Simulation summary

GLLB-SC predicts that LiBeAs [P4/nmm] (-1% uniaxial strain along [100]) has a hole mass (harmonic mean over directions) of 0.316 m_e.